DFT results

TiCo₂ in I4₁/amd, tetragonal by r²SCAN → density of states within about 0.4 eV of the Fermi level 0.972 states/eV per atom, largest spin moment on one atom 0.052 μB